DFT results

Q: What does rev-vdW-DF2 give for Ag in place of one Ni atom 1.6 Å below the Ni/Si-terminated NiSi(010) surface (axes b < a < c) (remark: metastable, as the impurity lies lower away from the site)?
A: The height of Ag relative to the top atomic plane of the clean surface is -1.47 Å, the displacement Δr of Ag from its nominal lattice site is 0.18 Å, the shortest d(Ag–Si) is 2.44 Å, the shortest d(Ag–Ni) is 2.65 Å, the AIM atomic charge q_Ag is -0.48 e and the greatest distance moved by a host atom is 0.35 Å.